| Formula | System | Functional | Remark | Maxwellian electron-impact ionization rate coefficient at T$_{e}$ = 2 eV [m³/s] | Maxwellian electron-impact ionization rate coefficient at T$_{e}$ = 3 eV [m³/s] | Maxwellian electron-impact ionization rate coefficient at T$_{e}$ = 5 eV [m³/s] | Maxwellian electron-impact ionization rate coefficient at T$_{e}$ = 10 eV [m³/s] |
|---|---|---|---|---|---|---|---|
| gaseous TaCpCl4 | name: tetrachloro(cyclopentadienyl)tantalum | binary-encounter-Bethe (BEB) theory on G0W0 levels//ωB97X-D3(BJ) | not checked against measurements | 7.7e-16 | 6.6e-15 | 4.3e-14 | 2.2e-13 |